First-principles data

Calculations on CoCu (P-3m1) with DFT-PBEsol yield a lowest optical phonon at the zone centre (negative if imaginary) of 69.11 cm⁻¹.
With PBEsol+SOC, we obtain for TiMn2Se6 (P-3m1) a net moment of 0.64 μB/atom.
With WC, we obtain for LuPo (Fm-3m, no. 225) a density of states within about 0.2 eV of the Fermi level of 0.680 states/eV per atom and a mean Fermi velocity of 6.848 10⁵ m/s.
Calculations on RuGa<sub>2</sub> (Fddd, no. 70) with DFT-PBEsol (remark: doubtful: the gap is so narrow that the bands may be crossed or inverted) yield a calculated band gap of 0.12 eV. In experiments on RuGa2 (Fddd), the band gap is 0.42 eV.
With r2SCAN+rVV10, we obtain for C5FeS5 (C2/c) a calculated band gap of 2.11 eV.
Calculations on a nanosheet of VOCl (+2.4% biaxial strain in its plane) with DFT-HSE06 (remark: doubtful: this k-mesh is coarse for a metal) yield an ionization energy of 7.37 eV.
With DFT-PBEsol, we obtain for CaPdAgSn<sub>2</sub> (I-4m2, no. 119) a density of states within about 0.2 eV of the Fermi level of 0.468 states/eV per atom.
Calculations on 4H-Ag (+2% uniaxial strain along [11-20]) with DFT-r2SCAN yield a mean transverse strain of -0.782 %.
Calculations on Sc5Co4Ge (P4/mmm) with PET-OMat-S (machine-learned potential) (remark: without LO-TO splitting) yield a top optical phonon of 302 cm-1.
Calculations on In<sub>5</sub>N<sub>2</sub>Sb<sub>3</sub> (Imm2, no. 44) (+1.6% uniaxial strain along [010], other dimensions held) with DFT (LDA) yield a density of states within about 0.2 eV of the Fermi level of 0.263 states/eV per atom.
With DFT-PBEsol, we obtain for Sc<sub>2</sub>NaInSe<sub>4</sub> (P2/m, no. 10) a volume of 23.5 Å³/atom.
With DD-RSH-CAM, we obtain for double perovskite Ca<sub>2</sub>MgWO<sub>6</sub> a calculated band gap of 5.92 eV.